First-principles data

With r2SCAN and HSE06, we obtain for NpO$_{5}$I [#33] (remark: signs depend on the cell's orientation) a piezoelectric strain coefficient d$_{15}$ of -29.9 pC/N, a piezoelectric strain coefficient d$_{24}$ of -6.4 pC/N, a piezoelectric strain coefficient d$_{31}$ of -3.5 pC/N, a piezoelectric strain coefficient d$_{32}$ of 14.4 pC/N and a piezoelectric strain coefficient d$_{33}$ of -22.3 pC/N.
Calculations on electrons in phospham (PN$_{2}$H) [#19] with r2SCAN with spin–orbit coupling yield a maximum S²σ/τ at 300 K of 11 ×10¹⁰ W/(m K² s), a maximum S²σ/τ at 600 K of 29 ×10¹⁰ W/(m K² s) and a maximum S²σ/τ at 900 K of 48 ×10¹⁰ W/(m K² s).
With r2SCAN, we obtain for cubic BaTaF7 [Pa-3] a Ba root mean square displacement (1D RMSD) at 0 K of 0.040 Å, a Ta root mean square displacement (1D RMSD) at 0 K of 0.031 Å and a F root mean square displacement (1D RMSD) at 0 K of 0.064 Å.
Calculations on Ag$_{2}$Ba$_{2}$SeS$_{2}$ [#12] with r2SCAN+rVV10 and r2SCAN yield a vibrational frequency with the highest IR intensity of 144 cm⁻¹, an integrated IR intensity (strongest peak) of 491 km/mol, a total integrated IR intensity of 1761 km/mol and a largest ω$_{LO}$ among the polar modes of 277 cm⁻¹.
Calculations on holes in Cu$_{2}$CaF$_{8}$ [#97] with r2SCAN with spin–orbit coupling (remark: The undoped crystal's own electrons and holes change the coefficient by 10 μV/K or more up to 10¹⁸ per cm³ at 900 K, and the second set's often at heavier doping and lower temperature too. Those values hang on the gap, and on giving electrons and holes the same relaxation time. r2SCAN usually makes a gap too narrow. HSE06 gives these bands a gap of 3.84 eV; The holes are so heavy that they may hop rather than move in bands, which the calculation assumes) yield a maximum S²σ/τ at 300 K of 14 ×10¹⁰ W/(m K² s), a maximum S²σ/τ at 600 K of 13 ×10¹⁰ W/(m K² s) and a maximum S²σ/τ at 900 K of 10 ×10¹⁰ W/(m K² s).
Calculations on acetonitrile (C$_{2}$H$_{3}$N) [#36] with r2SCAN+rVV10 yield a C a-axis RMS displacement at 298 K of 0.175 Å, an rms displacement of C along the b axis at 298 K of 0.170 Å, an rms displacement of C along c at 298 K of 0.174 Å, a H a-axis RMS displacement at 298 K of 0.250 Å, an rms displacement of H along the b axis at 298 K of 0.235 Å and an rms displacement of H along c at 298 K of 0.243 Å.
Calculations on GaIn$_{2}$MnO$_{6}$ [#1] with r2SCAN+U and HSE06 (remark: signs depend on the cell's orientation) yield a piezoelectric stress constant (e$_{11}$) of -0.33 C m⁻², a piezoelectric stress constant (e$_{12}$) of 0.15 C m⁻², a piezoelectric stress constant (e$_{13}$) of -0.24 C m⁻², a piezoelectric stress constant (e$_{14}$) of 0.07 C m⁻², a piezoelectric stress constant (e$_{15}$) of -0.26 C m⁻² and a piezoelectric stress constant (e$_{16}$) of -0.11 C m⁻².
Calculations on RuSrB [#129] with r2SCAN yield a superconducting Tc (mu* = 0.10) of 0.24 K and a superconducting Tc (mu* = 0.16) of 0.00 K.
Calculations on monocalcium aluminate (CaAl$_{2}$O$_{4}$) [#4] with r2SCAN yield an elastic stiffness C46 of 3.6 GPa.
With r2SCAN, we obtain for zavaritskite (BiOF) [P4/nmm] (remark: without LO-TO splitting) a maximum zone-center phonon frequency (no LO-TO splitting) of 476 cm⁻¹.
Calculations on ullmannite-type IrSbSe [P213] with r2SCAN (remark: without LO-TO splitting) yield a maximum zone-center phonon frequency (no LO-TO splitting) of 238 cm⁻¹.
Calculations on holes in Ti$_{5}$Na$_{4}$O$_{12}$ [#12] with r2SCAN with spin–orbit coupling yield a S (300 K, doping 1e+18 cm⁻³) of 720 uV/K, a S (300 K, doping 1e+19 cm⁻³) of 522 uV/K, a S (300 K, doping 1e+20 cm⁻³) of 323 uV/K and a S (300 K, doping 1e+21 cm⁻³) of 120 uV/K.